Computed values

v2-sregTM run on Sr2Au4AgSn3 in P-4m2, #115 finished: DOS within ~0.2 eV of E_F = 0.364 states/eV per atom
WC run on fluorite-type platinum dialuminide in Fm-3m, #225 finished: DOS within ~0.2 eV of E_F = 0.391 states/eV per atom, mean Fermi speed = 10.04 10⁵ m/s
PBEsol+SOC run on AgInSeS in R3m finished: DOS within ~0.2 eV of E_F = 0.260 states/eV per atom, mean Fermi speed = 3.214 10⁵ m/s
mBEEF run on La4Au3Ge in Pmm2, #25 finished: DOS within ~0.2 eV of E_F = 0.827 states/eV per atom
DFT-r2SCAN run on Ba5AuZn4 in P4/mmm, #123 finished: DOS within ~0.2 eV of E_F = 0.861 states/eV per atom, G_H = 13.80 GPa, modulus of elasticity (Hill average) = 34.97 GPa, elastic constant C11 = 39.37 GPa, elastic constant C12 = 18.15 GPa, elastic constant C13 = 17.81 GPa
DFT-PBEsol run on CrB3 in R-3m, on the lattice of VB3 finished: DOS within ~0.2 eV of E_F = 0.391 states/eV per atom
DFT-r2SCAN run on Sr2SnRuO6 in C2/m, #12 (remark: doubtful) finished: DOS within ~0.2 eV of E_F = 0.407 states/eV per atom
DFT-PBEsol run on ZrW2TiC4 in C2/m, #12, +0.8% equibiaxial strain in (001) finished: DOS within ~0.2 eV of E_F = 0.328 states/eV per atom, strain energy = 2.677 meV/atom, mean in-plane stress σ_∥ (positive = tensile) = 4.932 GPa
DFT-PBEsol run on Ba2CuO3 in Immm, +1.2% uniaxial strain along [010] finished: DOS within ~0.2 eV of E_F = 0.117 states/eV per atom, strain energy = 0.817 meV/atom, uniaxial stress σ (positive in tension) = 1.445 GPa
DFT-PBEsol run on SnGe in P63/mmc (remark: doubtful: it relaxed to a cell whose proportions differ from the given one's by over 8%) finished: DOS within ~0.2 eV of E_F = 0.526 states/eV per atom, mean Fermi speed = 10.54 10⁵ m/s, relative energy E_rel (reference: Amm2 structure) = 37.52 meV/atom
WC run on Ti3Te in Pm-3n, #223, under uniaxial strain of -1% in the [001] direction finished: DOS within ~0.2 eV of E_F = 1.521 states/eV per atom
DFT-r2SCAN run on Sr2AuHg3 in Imm2, #44, constrained to the Sr2AuZn3 lattice finished: DOS within ~0.2 eV of E_F = 0.547 states/eV per atom
DFT-r2SCAN run on HfCo2Ni2In3 in P-4m2 finished: DOS within ~0.2 eV of E_F = 0.213 states/eV per atom, spin polarization ratio near the Fermi energy = 22.08 %, highest spin moment of any atom = 1.465 μ_B
rev-vdW-DF2 run on Pt3Cu5 in P4mm, on the lattice of Ni3Cu5 finished: DOS within ~0.2 eV of E_F = 0.448 states/eV per atom
DFT-HSE06 run on TiTa2Mo in P4/mmm, #123 finished: DOS within ~0.2 eV of E_F = 0.924 states/eV per atom, mean Fermi speed = 5.219 10⁵ m/s
DFT-HSE06 run on Pt2Pd3Si4 in P3m1, on the lattice of Pt2Ni3Si4 (remark: doubtful: it relaxed to a cell whose proportions differ from the given one's by over 8%) finished: DOS within ~0.2 eV of E_F = 0.296 states/eV per atom